| Formula | Space group | System | Functional | Remark | Result |
|---|---|---|---|---|---|
| intermediate in the aqueous cleavage of the Si-O bond of Si(OSiH3)2(CH3)-OSiH3 (a cluster model of a low-k organosilicate) by water (helped by ethylenediamine) | - | 3 further explicit waters, etchant at 1 mol/L, associative path; at this point: adduct | ωB97M-V/SMD//B3LYP-D4 | - | Si-O Wiberg bond order (bond to the leaving group) 0.48; IAO partial charge of the central Si 1.75 e; IAO-derived partial atomic charge on the O being displaced -1.01 e |
| NH2- and NH-covered beta-phase Si3N4(0001) (6.0 and 6.0 per nm², respectively) | - | O atom (in C6O6W; bonded to C; 4.3 Å above the adsorbate-free surface's top heavy atom; one of 4 alike) of reacted W(CO)6 (turned into C6H2NO6W (with NH2 from the slab, on Si)), coverage 0.67 per nm² | r2SCAN on r2SCAN+rVV10 geometries | other products may be lower | ground-state partial charge on O from Bader analysis -1.16 e; q_Bader(O) with the core hole (hole charge included) -0.69 e; core-hole-induced increase in the adsorbate's Bader electron count (overestimates CT) 0.11; range (max − min) of O 1s shifts over like atoms in the initial-state approximation 0.22 eV |
| oxygen–rubidium neutral-atom pair in isolation | - | lowest electronic state found, classical scattering by the repulsive part of the potential, by centre-of-mass energy | scalar-relativistic LDA | not checked against measurements | diffusion cross section at 100 eV 2.59 Å²; diffusion cross section at 300 eV 1.58 Å²; diffusion cross section at 1000 eV 0.752 Å²; diffusion cross section at 3000 eV 0.334 Å² |
| Si–H bond breaking by F⁻ attack on Si(GeH3)2(OH)-H in water (cluster model for SiGe) | - | 3 further explicit waters, etchant at 1 mol/L, associative path | ωB97M-V/C-PCM//B3LYP-D4 | this method missed its lab check | G_rel of the reactant complex (RC) at 25 °C, with the infinitely separated reactants set to zero 21.0 kJ/mol; G(TS1) − G(separated reactants) for Si–F formation at 25 °C 32.3 kJ/mol; G_rel of the 1st intermediate (adduct, T = 25 °C, referenced to separated reactants) 17.4 kJ/mol; second-intermediate free energy referenced to the free reactants (bond broken, entering group bonded to the centre, 25 °C) 78.3 kJ/mol; relative Gibbs energy of the post-reaction complex (25 °C, separated reactants as zero) -50.5 kJ/mol |
| NiSi | Pnma | 0.2 at.% excess Ni | RPBE + transition-state theory with r2SCAN vibrations | the same calculation in r2SCAN missed its lab check on diffusion in compounds; a lower path may exist | Arrhenius activation energy of the b-axis mass-transport diffusion coefficient of complete formula units (not a tracer coefficient) at 300 °C 1.27 eV; log10 D_b of whole formula units (D_b in cm²/s, net transport along b, not tracer) at 100 °C -22.7; log10 D_b of whole formula units (D_b in cm²/s, net transport along b, not tracer) at 300 °C -16.5; log10 D_b of whole formula units (D_b in cm²/s, net transport along b, not tracer) at 400 °C -14.8 |
| polar o-phase of HfO2 (Pca2₁) | - | (011) film at -2% biaxial strain, uniform polarization reversal through the tetragonal structure | DFT-LDA | the same calculation in r2SCAN+rVV10 missed its lab check; real films switch at far lower fields | forward-switching intrinsic E_c, from the steepest gradient of the energy–polarization path 18.0 MV/cm; theoretical intrinsic coercivity from the steepest slope of the polarization-reversal path, backward 18.0 MV/cm |
| gas-phase reaction GeCl3(SMe) → GeCl3 + SMe | - | - | a collision-limit estimate on r2SCAN-D4//PBE0-D3(BJ) | not checked against measurements | log10 of the upper limit to the high-pressure-limit rate constant (s⁻¹) at 200 °C -12.0; log10 of the upper limit to the high-pressure-limit rate constant (s⁻¹) at 300 °C -6.7; log10 of the upper limit to the high-pressure-limit rate constant (s⁻¹) at 400 °C -2.9 |
| electron-induced loss of a singly charged hydrogen cation from gas-phase Ga(O)H leaving neutral GaO and 2 free electrons | - | - | PBE0-D3(BJ)//ωB97X-D3(BJ) | not checked against measurements | reaction threshold energy from thermochemistry at 0 K 16.48 eV |
| TiN(001)/a-HfO2/TiN(001) MIM structure | - | Ti atom (bonded to 5 N at 2.03 to 2.12 Å; 2.2 Å from the defect's centre; 2.1 Å into the electrode from the electrode's outer plane) at an N vacancy (4.2 Å into the electrode from the electrode's outer plane) in a stack | r²SCAN | one small model of the interface; the stack has a lower, rebuilt form | Bader partial charge q of titanium (ground state) 1.56 e |
| [Au(C2H7NO)(H2O)3]³⁺ in aqueous solution | - | square planar, singlet, ligand bound by 1 amine N, protonated at alcohol O; ligand, in any protonation state: ethanolamine | ωB97M-V/SMD//B3LYP-D4 with 12 explicit outer waters | - | Σq_IAO(outer H2O) 0.88 e |
| 4H-polytype SiC, (0001) surface with bilayer steps, remaining dangling bonds terminated by H | - | reaction SiCl4(g) → SiCl3* + Cl* (dissociative adsorption) at two neighbouring atoms of a step's edge (bare C and bare C), 2.62 nm² cell | RPBE//r2SCAN+rVV10 | not checked against measurements | E_ads before reaction (negative = bound) 0.22 eV; product energy referenced to the separated reactants 0.23 eV |
| AlN | - | As_i, charge -1 | HSE | - | d_NN(As–N) 1.87 Å; d_NN(As–Al) 2.21 Å; distance between As and its 2nd closest neighboring Al atom 2.23 Å |
| a free-standing (10-10) film of 3 cation layers cut from wurtzite (P63mc) GaN | - | bare | one-shot HSE06 on r2SCAN+rVV10 orbitals and geometries | this method missed its lab check; the k-mesh can miss a band edge | ionization energy from the bulk VBM averaged over both surfaces 6.67 eV |
| reaction Zn(hfac)* → Zn* + hfac* on Rh(111) | - | hfac: hexafluoroacetylacetonate | RPBE//rev-vdW-DF2 | - | activation energy (E_a) relative to the adsorbed reactant state 0.20 eV |
| amorphous multicomponent oxide with In, Ga and Zn cations in a mole ratio of 1:2:1 | - | In atom (bonded to 5 O; 3.77 Å from the defect) at an O vacancy holding one H (charge +1; as H on metal; the missing O was bonded to 1 Ga and 3 Zn; nearest metals Zn at 1.7 Å, Zn at 1.9 Å, Zn at 2.1 Å, Ga at 2.7 Å and In at 3.5 Å) | r²SCAN | not checked against measurements; a learned potential made the glass; without the cell's charged background, about 0.2 eV higher per unit of positive charge; with the core hole its sign may differ | In 1s binding energy shift in the initial-state approximation, relative to the In mean in the pristine film 0.04 eV; In 1s BE shift (initial state only, same atom, defective minus pristine) 0.25 eV |
| Si(100)-(2×1):Cl with one Cl per dimer atom | - | reaction Cl* + SiMe3(NMe2) → NMe2* + SiMe3Cl (SiMe3(NMe2) = (dimethylamino)trimethylsilane), 1.18 nm² cell | rev-vdW-DF2//r2SCAN+rVV10 | r2SCAN+rVV10 missed its lab check on barriers; a higher saddle may lie on the way | activation barrier from the adsorbed state 1.84 eV; apparent barrier (transition state vs. separated reactants) 1.40 eV |
| gas-phase dissociative ionization e⁻ + NiCl2(SMe2) → NiCl(SMe2)⁺ + Cl + 2 e⁻ | - | - | B2GP-PLYP-D3(BJ)//ωB97X-D3(BJ) | not checked against measurements | reaction threshold energy from thermochemistry at 0 K 10.92 eV |
| hydroxylated monoclinic ZrO2(-111) with 2.3 terminal OH, 2.3 bridging OH and 2.3 H2O per nm², with HCl adsorbed | - | coverage 0.75 per nm², reacted: split into Cl (on Zr) and H (on O), 1 Cl-H bond opened | RPBE-D3//r2SCAN+rVV10 | not checked against measurements; other products may be lower | reactive adsorption energy E_ads vs. gas-phase adsorbate (more negative = stronger binding) -1.47 eV |
| CH3CN adsorbed on Si-terminated CoSi2(111) | - | - | optB88-vdW//rev-vdW-DF2 | the same calculation in rev-vdW-DF2 missed its lab check on binding energies | harmonic Gibbs free energy of adsorption at 10 Pa and 200 °C 0.11 eV; harmonic Gibbs free energy of adsorption at 10 Pa and 300 °C 0.37 eV; harmonic Gibbs free energy of adsorption at 10 Pa and 400 °C 0.63 eV |
| F at the asymmetric 35.4° grain boundary (1 -4 1)/(-11 -4 5) (Σ27) in L12 Al3Sc | - | lowest arrangement found, 1.88 solute atoms per nm² | RPBE | not checked against measurements; the solute changed the boundary's structure | average segregation energy per solute atom relative to the most stable site in bulk Al3Sc (negative if bound) -1.87 eV |
| amorphous In2O3 | - | O vacancy (charge +1) | HSE06 on r2SCAN geometries | not checked against measurements; a learned potential made the glass; such forms are almost never the stable ones; most sites may ionize in a larger cell | total In, Ga and H hyperfine broadening of the ESR signal (1σ), average of 6 sites 292.5 mT; minimum standard deviation of the full EPR spectrum due to In, Ga and H hyperfine coupling among 6 sites 216.1 mT; standard deviation σ of the entire electron paramagnetic resonance spectrum due to indium, gallium and hydrogen hyperfine splittings, largest of 6 sites 386.5 mT; site-to-site scatter (1σ, 6 sites) in the standard deviation of the entire EPR pattern arising from In, Ga and H hyperfine interactions 71.3 mT |
| LiF(100) | - | reaction Li* + F* + Sn(acac)2(g) → Li(acac)* + SnF(acac)(g) at a top Li atom (originally bonded to 5 F), 1.18 nm² cell | HSE06-D3(BJ)//r2SCAN+rVV10 | not checked against measurements | reaction energy of the ligand uptake step 0.58 eV |
| amorphous SiO2 with 4.1 OH per nm² | - | (2,4-dimethylpentadienyl)(ethylcyclopentadienyl)ruthenium adsorbed on a full inhibitor layer of trimethoxy(propyl)silane (bound by Si(nPr)(OMe)3 + H* → SiC5H13O2* + CH4O; 2.8 per nm²), less one molecule per cell,, 1.45 nm² cell, gas at 10 Pa | transition-state theory on HSE06-D3(BJ)//r2SCAN+rVV10 | not checked against measurements; one patch of a glass that a learned potential made; the slab has a lower form; with estimated vibrations | log10 of the equilibrium fractional coverage of the molecular (non-dissociated) precursor state at 250 °C, ignoring its reactions -6.9 |
| the reaction HCOOH* → HCO* + OH* on Ru(0001) precovered with 1.9 (Cp) per nm² | - | 1.59 nm² cell | r2SCAN+rVV10//rev-vdW-DF2 | the same calculation in rev-vdW-DF2 missed its lab check on clean surfaces' barriers; any barrier to entering the layer is left out; a reactant or product has no intact minimum; the top lies below the separated reactants or products | transition-state energy relative to the gas-phase reactant -0.97 eV |
| Br-atom loss on electron ionization of gaseous AsClBr2 (products: AsClBr⁺ + Br + 2 e⁻) | - | - | CCSD(T)//ωB97X-D3(BJ) | not checked against measurements | reaction threshold energy from thermochemistry at 0 K 10.99 eV |
| F⁻ production by DEA to gas-phase GaF2(OH) with GaF(OH) as the neutral fragment | - | - | r2SCAN-D4//ωB97X-D3(BJ) | not checked against measurements | reaction threshold energy from thermochemistry at 0 K 1.84 eV |
| random wurtzite Zn0.667Mg0.333O alloy | - | - | r²SCAN | - | ⟨q_Bader(Mg)⟩ 1.74 e; ⟨q_Bader(Zn)⟩ 1.28 e; ⟨q_Bader(O)⟩ -1.43 e |
| gas-phase dissociation Ru(allyl)I(CO) → RuI(CO) + allyl | - | - | r2SCAN-D4//ωB97X-D3(BJ) | not checked against measurements; a ground state's spin is unsure | BDE at 0 K 3.36 eV |
| Si-doped Ge (Fd-3m, 2.0×10²⁰ cm⁻³, 0.463 at.% substitutional Si) | - | periodic array of neutral dopants, at the undoped r2SCAN lattice, no spin-orbit coupling, conduction band edge taken at L | TASK on r2SCAN geometries | not checked against measurements | Γ-valley energy relative to the conduction band minimum in the undoped host -0.077 eV; change with doping in the energy of the zone-centre valley relative to the conduction band edge 0.007 eV; E_Δ − E_CBM (undoped, valley at k = 0.81 k_X) 0.439 eV; dopant-induced change in the offset from the band edge of the conduction valley at 0.81 of the Γ–X line -0.006 eV |
| gaseous AlMe2(tBu) | - | - | PBE0-D3(BJ) | - | μ 0.26 D; energy of the highest-lying occupied molecular orbital -6.57 eV; computed HOMO–LUMO gap 6.04 eV; ZPE 500.9 kJ/mol; S°(298 K) 452 J/(mol K); harmonic IR peak position of the most intense band 2990 cm⁻¹ |
| HNMe2 adsorbed on bare Ge(100), with buckled dimers (p(2×2)) | - | coverage 0.78 per nm², intact | RPBE-D3//r2SCAN+rVV10 | the same calculation in r2SCAN+rVV10 missed its lab check | adsorbate binding energy E_b (more negative = stronger binding) -1.20 eV |
| TiO2 in the rutile structure with Ti partially replaced by Al and Ta (1 and 1, respectively, in 8 formula units) | - | lowest arrangement found, (110) film clamped to the lattice of RuO2, space group Cm, the ideal rutile cell's axes a ≤ b, single domain at 0 K and fixed strain | r2SCAN+rVV10 with PBEsol's Born charges and ε∞ | this method missed its lab check; for one orientation of the dopants; the cell is polar, so this may be a frozen ferroelectric's response; undoped rutile TiO2 comes out much too soft | directionally averaged static relative permittivity ε_r 112; static relative permittivity along the film normal 95.8; zero-frequency relative permittivity along a 93.2; ε_b(0) 93.2; c-axis static κ 149 |